| Formula | Space group | System | Method | Result |
|---|---|---|---|---|
| orthorhombic CdGaSbS (010) surface | Pca2_1 | - | r2SCAN | surface energy σ 0.32 J/m^2 |
| orthorhombic CdZn4Se4S | Imm2 | - | r2SCAN+rVV10 | density 5.24 g cm⁻³; energy relative to competing phases 13 meV atom⁻¹; cohesion energy 3.02 eV per atom |
| hexagonal Sr5Bi3 | P6_3/mcm | - | r2SCAN+rVV10 | magnetic moment per atom 0.12 μB per atom |
| rhombohedral TiS2 (0001) surface | R-3m | - | r2SCAN+rVV10 | surface energy σ 0.11 J/m^2 |
| CaV3O8 | P21/m | - | HSE06, on the structure from r2SCAN+U | ε_∞ 4.45 |
| hexagonal TbZrB4 (0001) surface | P6/mmm | - | r2SCAN | surface energy σ 2.78 J/m^2 |
| tetragonal V8Sn | I4/mmm | - | the Boltzmann equation for a metal (on r2SCAN's electron-phonon coupling, with PBEsol's spin-orbit correction) | electron MFP at room temperature (r²SCAN, incl. SOC correction if any) 1.7 nm; phonon-limited electrical resistivity at room temperature 82.13 μΩ·cm; line resistivity at 8 nm linewidth and 300 K (square cross-section, r2SCAN with any spin-orbit coupling correction) 47.3 μΩ·cm; Drude momentum relaxation time of electrons at room temperature in r2SCAN, with any spin-orbit coupling correction included 5.2 fs; ratio of worst-direction to best-direction resistivity in r2SCAN, after any SOC correction 3.70; ρ_ph(300 K) along the best-conducting direction (r2SCAN, SOC-corrected where applicable) 42.18 μΩ·cm |
| orthorhombic Ca2SnO4 | Pbam | temperature: 300 | HSE06 | maximum directional lattice thermal conductivity κ_lat at room temperature (BTE with HSE06 force constants) 15.88 W/(m K); HSE06-BTE average κ_lat at room temperature with no isotope scattering 10.83 W/(m K); Γ_4ph/Γ_total of heat-carrying modes (300 K, BTE, HSE06) 6.0 %; mean free path above which phonons carry half of the heat at room temperature (Boltzmann transport, HSE06) 31.1 nm; aa component of the lattice thermal conductivity tensor at room temperature (phonon Boltzmann equation, DFT-HSE06) 7.95 W/(m K); κ_L along b at room temperature (BTE, HSE06) 8.20 W/(m K) |
| monoclinic Ca2AgGa3 | Cm | - | r2SCAN | formation energy from the elements -0.52 eV per atom |
| Hf3AlC2 MAX phase | - | - | r2SCAN+rVV10 | bulk modulus K 167 GPa |
| tetragonal LaInO | P4/nmm | - | Boltzmann equation in r2SCAN+rVV10 | mean fractional phonon linewidth ⟨Γ/ω⟩ at room temperature from vdW-corrected r²SCAN 11.1 % |
| cubic TlPaO3 | Pm-3m | - | r2SCAN | V/N 16.8 Å^3/atom |